Simulation summary

Within HSE06 ΔSCF, an added C atom (bonded to 3 H at 1.08 to 1.09 Å and 1 Si at 1.86 Å; 0.7 Å into the amorphous SiO2 from the interface) at a Si dangling bond (backed by three Si, a model of the Pb1 centre) with added CH3 (charge 0; 0.5 Å into the amorphous SiO2 from the interface) in a stack of SiO2/Si(001) interface (remark: atoms' shifts narrowly missed their lab check; one small model of the interface) is found to have a C 1s peak position in binding energy (zero at the Si VBM, one-point experimental calibration) of 283.06 eV.

Cu incorporated on the Ga sublattice paired with B incorporated on the Ga sublattice in zinc-blende AsGa (charge -2, atom: As with 1 B at 2.14 Å, 1 Cu at 2.38 Å and 2 Ga at 2.45 to 2.46 Å, 2.1 Å from the defect) was studied in PBEsol ΔSCF on r²SCAN geometries (remark: such values missed their lab check; one k-point can split like atoms by about 0.3 eV), where its binding-energy shift of the As 3d photoemission peak from its position in the defect-free material equals -0.64 eV.